Relaxed structures from a DFT study of the aqueous oxidation of the Si-Si bond of Si(SiH3)F2-SiH3 (a cluster model of silicon) by HO2⁻; 6 further explicit waters, multistep oxidation

They can include metastable forms and fragments. Learned potentials proposed many of the starting structures.

The reactants' complex (2 F, 19 H, 8 O and 3 Si atoms, charge -1, singlet), relaxed in B3LYP-D4 in a continuum of water:
32
pbc="F F F"
F 0.871 1.452 4.214
Si 0.743 0.919 2.65
F 1.497 2.164 1.912
Si 2.102 -1.001 2.627
Si -1.567 0.893 2.248
O 0.473 0.986 -0.863
O 0.634 0.135 0.304
O -2.942 -1.491 -1.365
O -1.998 1.015 -1.704
O 0.224 3.629 -0.535
O 2.082 -0.057 -2.596
O -0.448 -2.194 -0.404
O 1.3 -2.647 -2.493
H 3.325 -0.735 1.826
H 1.376 -2.156 2.045
H 2.513 -1.356 4.012
H -1.984 -0.476 1.853
H -1.915 1.847 1.168
H -2.324 1.275 3.472
H 0.187 -0.724 0.047
H -2.671 -0.54 -1.475
H -3.583 -1.489 -0.638
H -2.457 1.652 -1.137
H -1.049 0.983 -1.343
H -0.458 3.82 -1.195
H 0.335 2.636 -0.574
H 1.477 0.384 -1.902
H 2.987 0.086 -2.28
H 0.108 -2.428 -1.186
H -1.351 -2.022 -0.761
H 0.888 -2.85 -3.347
H 1.625 -1.71 -2.579

The products' complex (2 F, 19 H, 8 O and 3 Si atoms, charge -1, singlet), relaxed in B3LYP-D4 in a continuum of water:
32
pbc="F F F"
F 0.704 -1.534 -1.605
Si -0.739 -0.659 -1.11
F -2.236 0.194 -0.653
Si -2.069 -1.835 -2.643
Si -1.362 -1.184 1.87
O -0.547 -1.227 0.448
O -2.92 2.36 0.831
O 2.646 1.112 -1.843
O 3.34 0.338 0.675
O -0.16 2.785 0.456
O 1.54 1.704 2.271
O -0.035 0.817 -1.448
O 2.523 -2.287 0.263
H -2.777 -0.9 -3.566
H -1.34 -2.815 -3.498
H -3.131 -2.599 -1.926
H -2.755 -1.673 1.718
H -0.644 -2.073 2.816
H -1.393 0.185 2.443
H -2.748 1.543 0.313
H 2.955 0.842 -0.937
H 3.081 0.493 -2.449
H 3.062 -0.606 0.63
H 2.686 0.779 1.269
H -0.118 2.106 -0.262
H -1.105 2.77 0.721
H 1.032 1.155 2.886
H 0.866 2.096 1.653
H 0.927 0.81 -1.68
H -3.152 2.045 1.718
H 2.056 -2.672 1.02
H 1.814 -2.07 -0.382

An intermediate (2 F, 19 H, 8 O and 3 Si atoms, charge -1, singlet), relaxed in B3LYP-D4 in a continuum of water:
32
pbc="F F F"
F -0.171 1.681 -1.652
Si 1.046 0.373 -1.428
F 2.246 -0.925 -1.183
Si 2.178 1.61 0.231
Si 1.582 0.602 -3.709
O -3.741 0.499 -0.289
O -2.963 -0.617 -0.767
O -1.814 2.152 0.481
O -0.078 -1.577 1.56
O 2.554 -2.405 1.104
O -2.739 -2.223 1.392
O -0.163 -0.724 -0.996
O -0.633 0.88 2.628
H 2.467 0.793 1.443
H 3.504 2.043 -0.303
H 1.48 2.846 0.684
H 0.361 0.472 -4.558
H 2.14 1.959 -3.982
H 2.577 -0.383 -4.219
H -1.093 -0.417 -1.037
H -3.031 1.141 0.019
H -1.367 1.712 1.246
H 0.821 -1.965 1.644
H -1.78 -2.112 1.596
H -1.186 2.07 -0.268
H 2.504 -1.872 0.28
H -3.205 -1.859 2.161
H -2.925 -1.218 0.03
H -0.104 -1.29 0.61
H 3.223 -1.959 1.645
H -1.294 0.742 3.323
H -0.396 -0.029 2.316

An intermediate (2 F, 19 H, 8 O and 3 Si atoms, charge -1, singlet), relaxed in B3LYP-D4 in a continuum of water:
32
pbc="F F F"
F -0.169 -0.072 2.476
Si -0.808 -1.512 1.975
F -1.128 -1.984 3.598
Si -3.075 -1.51 1.344
Si 0.703 -3.302 1.694
O -1.217 0.139 -0.325
O -0.394 -0.97 0.141
O -0.168 2.406 0.3
O -1.077 -0.092 -2.917
O 2.324 1.833 1.217
O 1.038 3.378 -1.941
O 1.99 -0.313 -0.469
O 1.527 0.815 -2.911
H -3.303 -1.942 -0.059
H -3.818 -2.471 2.212
H -3.722 -0.184 1.55
H 1.404 -3.35 0.384
H -0.049 -4.579 1.847
H 1.735 -3.267 2.768
H 0.584 -0.705 -0.088
H -0.587 1.491 0.097
H -0.808 2.89 0.841
H -1.169 -0.039 -1.907
H -1.21 -1.024 -3.141
H 1.418 2.142 0.959
H 2.929 2.508 0.875
H 0.529 3.107 -1.136
H 0.404 3.864 -2.489
H 1.899 0.095 -1.371
H 2.223 0.439 0.13
H 1.385 1.754 -2.642
H 0.611 0.456 -3.012

An intermediate (2 F, 19 H, 8 O and 3 Si atoms, charge -1, singlet), relaxed in B3LYP-D4 in a continuum of water:
32
pbc="F F F"
F -4.112 -0.6 0.369
Si -2.475 -0.081 0.046
F -1.958 -1.016 1.339
Si -2.98 2.153 0.613
Si -2.658 -1.105 -2.078
O -0.113 1.123 0.626
O -0.767 0.314 -0.401
O 1.378 -0.462 2.35
O 1.699 2.44 -0.817
O 0.267 -2.815 1.225
O 1.113 -1.495 -1.091
O 3.281 0.25 -1.06
O 3.97 -0.114 1.601
H -2.194 3.151 -0.162
H -4.418 2.458 0.362
H -2.75 2.434 2.061
H -3.732 -0.425 -2.858
H -3.081 -2.527 -1.924
H -1.436 -1.101 -2.929
H 0.513 1.674 0.073
H 0.854 0.123 1.754
H 1.093 -1.364 2.085
H 1.388 2.704 -1.697
H 2.322 1.679 -0.975
H 0.613 -2.515 0.354
H -0.598 -2.369 1.288
H 0.401 -0.828 -0.894
H 0.881 -1.868 -1.955
H 2.567 -0.424 -1.136
H 3.607 0.147 -0.134
H 4.288 0.688 2.043
H 3.037 -0.233 1.923
